First-principles data

1. ordered Sr₀.₅Ca₀.₅O [R3̄m], no spin: r²SCAN+rVV10 calculated density 4.34 g/cm^3, energy of cohesion 5.60 eV atom⁻¹
2. Ni₇(PO₄)₆ [P1̄]: r²SCAN+U+rVV10 calculated density 4.19 g/cm^3, signed distance to the hull of all other phases (positive above) 88 meV per atom, density of states at the Fermi energy 0.24 per eV per atom
3. Mn₃FeS₆ [R3̄]: DFT (r2SCAN) calculated density 3.88 g/cm^3, signed distance to the hull of all other phases (positive above) 53 meV per atom, energy of cohesion 4.00 eV atom⁻¹, density of states at the Fermi energy 0.31 per eV per atom
4. cobaltous chromate [Cmcm]: r²SCAN+U calculated density 4.07 g/cm^3, signed distance to the hull of all other phases (positive above) -36 meV per atom; vs experiment: CoCrO4 (phase not stated): density = 4 g/cm³ (298 K)
5. Al5O7(OH) [P63mc]: DFT (r2SCAN) calculated density 3.71 g/cm^3, signed distance to the hull of all other phases (positive above) 6 meV per atom, energy of cohesion 6.14 eV atom⁻¹; vs experiment: density = 3720 kg/m³, or 3.72 g/cm³ (tohdite, 298 K)
6. Nb₃Be₂ [P4/mbm]: DFT (r2SCAN) calculated density 6.92 g/cm^3, signed distance to the hull of all other phases (positive above) -13 meV per atom, energy of cohesion 5.53 eV atom⁻¹, density of states at the Fermi energy 0.85 per eV per atom
7. Fe₇Al₁₂ [P1̄]: DFT-PBEsol calculated density 4.77 g/cm^3, signed distance to the hull of all other phases (positive above) 45 meV per atom, density of states at the Fermi energy 0.61 per eV per atom
8. Tm₃CuSi₃ [C2/m]: DFT (r2SCAN) calculated density 8.16 g/cm^3, signed distance to the hull of all other phases (positive above) 21 meV per atom, density of states at the Fermi energy 0.30 per eV per atom